When an ordered alloy with Ag on 1 of 16 Mo sites in Mo in Im-3m, no. 229 (charge-neutral Mo15Ag cell with Pm-3m symmetry) is calculated with r2SCAN, the mean lattice constant a (of the host's cell) is 3.158 Å.